Computed values

vertical HfSSe/MoₓW₁₋ₓTe₂ (x = 0.25) heterostructure of monolayers; r²SCAN+rVV10 with HSE06 band edges (remark: unreliable, as it has next to no gap; this method failed a lab check: barrier for holes); valence band lineup (Mo₀.₂₅W₀.₇₅Te₂ measured from HfSSe): 1.27 eV
cubic titanium nitride (100)/face-centered cubic gold (100); r²SCAN+rVV10; work of interfacial separation: 1.68 J/m^2; shortest nearest-neighbour distance across the interface: 2.75 angstrom; work function difference (TiN minus Au): -2.33 eV
cubic sodium bromide (100)/anti-K2NiF4-type Ca₄Bi₂O (001); r²SCAN+rVV10; work of interfacial separation: 0.304 J/m^2; shortest nearest-neighbour distance across the interface: 3.09 angstrom; interfacial dipole shift: -0.705 eV
Amm2 BaTiO3(010) on I-43d Sc4C3(110); r²SCAN+rVV10 with HSE06 band edges; valence band lineup (BaTiO₃ measured from Sc₄C₃): -4.11 eV; conduction band lineup (BaTiO₃ measured from Sc₄C₃): -1.57 eV